[r²SCAN+rVV10] MgMn4Se5 [No. 63]: maximum on-site magnetic moment = 4.36 Bohr magnetons, magnetisation μ0M = 0.00 T, energy by which FM order is favored over the best competing order = -131 meV per magnetic atom
[r²SCAN+rVV10] Tl5BrF4 [P4]: formation energy = -1.62 eV atom⁻¹
[r2SCAN] ZrTa2Os2Ir [No. 74]: net magnetization = 0.00 Bohr magnetons per atom
[PBE] costibite CoSbS [No. 31]: net magnetization = 0.00 Bohr magnetons per atom
[r²SCAN+rVV10] La2SBr2 [No. 166]: formation energy = -2.26 eV atom⁻¹
[rev-vdW-DF2] HAsOBr2 [P-1]: theoretical density = 3.56 g/cm3
[HSE06] LuOBr [No. 166]: calculated energy band gap = 5.06 eV
[r²SCANh] In2AlRhS6 [R3]: calculated minimum direct band gap = 2.08 eV, theoretical density = 4.79 g/cm3